First-principles data

r²SCAN+D3(BJ)-ATM predicts that a germanium-on-antimony substitution (Ge_{Sb}) (site 2 of 3) in Ba2Rh3PdSb4 (C222, orthorhombic) (1 of 12 replaced) has a density of states N(E) averaged over approximately E_F ± 0.4 eV of 0.618 states/eV per atom.

r²SCAN+D3(BJ) gives Ta2Sn3Se10 (P-3m1, trigonal) a density of states N(E) averaged over approximately E_F ± 0.4 eV of 0.277 states/eV per atom.

DFT (PBEsol) gives a neutral vacancy on the barium sublattice (V_{Ba}) (7-fold site) in Ba3MgAg3 (P-1, triclinic) (28-site supercell) a density of states N(E) averaged over approximately E_F ± 0.4 eV of 0.683 states/eV per atom.

HSE06 hybrid DFT predicts that Ba2IrAl (R3m, rhombohedral) has a density of states N(E) averaged over approximately E_F ± 0.4 eV of 0.786 states/eV per atom.

r2SCAN meta-GGA predicts that a nickel-on-palladium substitution (Ni_{Pd}) (next to 2 Ga, 2 In and 7 Pd) in Pd8InGa2 (Immm, orthorhombic) (1 of 24 replaced) has a density of states N(E) averaged over approximately E_F ± 0.4 eV of 0.433 states/eV per atom.

v2-sregTM gives Ta substituting for Ti in Ti4O5 (I4/m) (6.25% Ta) a density of states N(E) averaged over approximately E_F ± 0.4 eV of 0.450 states/eV per atom.

SCAN+rVV10 gives HfVGa (I4/mmm, tetragonal) a density of states N(E) averaged over approximately E_F ± 0.4 eV of 0.870 states/eV per atom.

optB88-vdW gives a lutetium-on-lanthanum substitution (Lu_{La}) (site 2 of 2) in La3Pt2Ge4 (C2/m, monoclinic) (11.1% Lu substitution) a density of states N(E) averaged over approximately E_F ± 0.4 eV of 0.517 states/eV per atom.

r2SCAN meta-GGA gives a neutral vacancy on the aluminum sublattice (V_{Al}) (next to 8 Al and 4 Cu) in TiCuAl6 (P4/mmm, tetragonal) (32-site supercell) a density of states N(E) averaged over approximately E_F ± 0.4 eV of 0.467 states/eV per atom.

r²SCAN-L gives Na substituting for Ca in SrCaSi4 (P-3m1) (1 in 4) a density of states N(E) averaged over approximately E_F ± 0.4 eV of 0.162 states/eV per atom.

DFT (PBEsol) predicts that Zr3Pt4Si4 (C2/m, monoclinic) (remark: doubtful: it relaxed to a cell whose proportions differ from the given one's by over 8%) has a density of states N(E) averaged over approximately E_F ± 0.4 eV of 0.343 states/eV per atom.

HSEsol predicts that a gold-on-silver substitution (Au_{Ag}) (site 4 of 5) in Ag5CuAl4 (Pm, monoclinic) (1 of 20 replaced) has a density of states N(E) averaged over approximately E_F ± 0.4 eV of 0.227 states/eV per atom.

HSE06 hybrid DFT gives Sr4Pd8BiSb3 (Fmm2, orthorhombic) a density of states N(E) averaged over approximately E_F ± 0.4 eV of 0.332 states/eV per atom.

rev-vdW-DF2 gives a carbon-on-nitrogen substitution (C_{N}) (next to 3 Al and 1 Mo) in MoAlN2 (P3m1, trigonal) (5.56% C substitution) (remark: doubtful: the cells may differ in a second way, such as a distortion that only some of them made, so their differences needn't come from the stated change) a density of states N(E) averaged over approximately E_F ± 0.4 eV of 0.337 states/eV per atom.

OFR2 gives A15 Cr3Pt (Pm-3n, cubic) a density of states N(E) averaged over approximately E_F ± 0.4 eV of 1.378 states/eV per atom.

DFT-LDA gives Ge substituting for Si in Ti3SiN2 (P63/mmc) (1 in 8) a density of states N(E) averaged over approximately E_F ± 0.4 eV of 0.405 states/eV per atom.

TM gives 1T-VS2 (P-3m1) a density of states N(E) averaged over approximately E_F ± 0.4 eV of 0.573 states/eV per atom, a spin polarisation near the Fermi level of 30.82 % and a largest atomic spin magnetic moment of 0.831 μB.

r²SCAN+rVV10 gives YRh4Ga6 (P-6m2, hexagonal) a density of states N(E) averaged over approximately E_F ± 0.4 eV of 0.376 states/eV per atom.

r2SCAN meta-GGA predicts that a titanium-on-cobalt substitution (Ti_{Co}) in L12 CoPt3 (25% Ti substitution) has a density of states N(E) averaged over approximately E_F ± 0.4 eV of 0.755 states/eV per atom, a spin polarisation near the Fermi level of -12.49 %, a total magnetic moment per cell of 9.091 μB and a largest atomic spin magnetic moment of 2.295 μB.

DFT-LDA predicts that Cu5Ge (R32, rhombohedral) has a density of states N(E) averaged over approximately E_F ± 0.4 eV of 0.263 states/eV per atom.

DFT (PBEsol) predicts that a neutral Ge-on-Al antisite (site 3 of 3) in Al5Ge (Cmmm) (36-atom cell) has a density of states N(E) averaged over approximately E_F ± 0.4 eV of 0.409 states/eV per atom.

DFT-LDA gives a neutral vacancy on the sulfur sublattice (V_{S}) (site 1 of 6) in NbWS3Se (P3m1, trigonal) (48-site supercell) a density of states N(E) averaged over approximately E_F ± 0.4 eV of 0.410 states/eV per atom.

OFR2 gives AlB2-type MgB2 (P6/mmm, hexagonal) a density of states N(E) averaged over approximately E_F ± 0.4 eV of 0.230 states/eV per atom.

DFT (PBEsol) gives TiMo6Al (C2/m, monoclinic) a density of states N(E) averaged over approximately E_F ± 0.4 eV of 0.717 states/eV per atom.

MS1 gives Mg2Ti3AlS8 (R-3m, rhombohedral) a density of states N(E) averaged over approximately E_F ± 0.4 eV of 0.458 states/eV per atom, a spin polarisation near the Fermi level of 97.65 % and a largest atomic spin magnetic moment of 0.839 μB.

optB88-vdW gives an aluminum-on-tin substitution (Al_{Sn}) in Pd2AuSnSb (P3m1, trigonal) (1 of 6 replaced) a density of states N(E) averaged over approximately E_F ± 0.4 eV of 0.389 states/eV per atom.

HSEsol gives Hf2NbPd9 (P4/mmm, tetragonal) a density of states N(E) averaged over approximately E_F ± 0.4 eV of 0.534 states/eV per atom.

HSE06 hybrid DFT predicts that a fluorine-on-oxygen substitution (F_{O}) (site 3 of 3) in Sc6O5 (C2/m, monoclinic) (1 of 15 replaced) has a density of states N(E) averaged over approximately E_F ± 0.4 eV of 0.349 states/eV per atom.

r2SCAN meta-GGA gives a neutral Mg vacancy in Ba3Mg2Al7 (C2/m) (36-atom cell) a density of states N(E) averaged over approximately E_F ± 0.4 eV of 0.438 states/eV per atom.

DFT (PBEsol) predicts that a copper-on-cobalt substitution (Cu_{Co}) (next to 4 Al, 4 Co and 4 Ta) in Ta2Co3Al3 (P-4m2, tetragonal) (1 of 12 replaced) (remark: doubtful) has a density of states N(E) averaged over approximately E_F ± 0.4 eV of 0.924 states/eV per atom, a spin polarisation near the Fermi level of -0.04 %, a total magnetic moment per cell of 2.194 μB and a largest atomic spin magnetic moment of 0.845 μB.

HSE12s+SOC gives a neutral Be vacancy (10-fold site) in Be17Hf2 (R-3m) (38-atom cell) a density of states N(E) averaged over approximately E_F ± 0.4 eV of 0.155 states/eV per atom.

r2SCAN meta-GGA gives a neutral titanium interstitial (Ti_{i}) in Ti3FeS6 (P-31c, trigonal) (40-site supercell) (remark: doubtful) a density of states N(E) averaged over approximately E_F ± 0.4 eV of 0.525 states/eV per atom, a spin polarisation near the Fermi level of -52.55 %, a total magnetic moment per cell of 11.12 μB and a largest atomic spin magnetic moment of 3.440 μB.